DFT results

Q: What does r²SCAN give for intermetallic Ti₃Fe₂Ga₃ (#189)?
A: The nearest-neighbour bond length d(Ti–Fe) is 2.51 angstrom and the nearest-neighbour bond length d(Fe–Ga) is 2.60 angstrom.

Q: What does r²SCAN give for intermetallic Hf₂FeCu (#225)?
A: The calculated band gap including spin-orbit coupling is 0.00 eV.